Calculated properties

MgCd2Se2Te (space group P3m1), neutral Se-on-Te antisite, 24-atom cell, from the pure elements
functional: r2SCAN+rVV10
remark: doubtful: it includes the strain energy of another functional's geometry
energy of formation: -0.46 eV

Ba3HfFe2O9 (space group P-3m1, trigonal), V_{O}^0 center (next to 1 Fe and 1 Hf), relative to the pure elements, supercell of 30 atoms
functional: DFT (r2SCAN)
energy of formation: 2.47 eV

MgCd4Se2Te3 (space group Cm, monoclinic), V_{Se}^0 center (site 2 of 2), relative to the pure elements, supercell of 30 atoms
functional: PET-OMat-S+D3(BJ) (machine-learned potential)
energy of formation: 2.76 eV

Hf2TiSe2Te4, Ti_{Te}^0 center (next to 3 Hf) in a sheet, relative to the pure elements, supercell of 27 atoms
functional: DFT (r2SCAN)
energy of formation: 3.70 eV